Simulation summary

r2SCAN+D3(BJ) gives BiSbS2F2 (Pmn21) a mean nearest-neighbour (NN) distance of antimony for a coordination number of 6 of 2.571 Å.